DFT results

r2SCAN+rVV10 predicts that the band of the O-H stretch of weakly hydrogen-bonded OH bonded to Si (the lower in wavenumber of 2 such; 4 modes per cell) on α-cristobalite SiO2(101) surface with 4.9 single silanol groups per nm² (1.6 nm² cell) (remark: not checked against measurements) has an integrated IR absorption intensity per cell, polarised along the surface normal of 74 km/mol.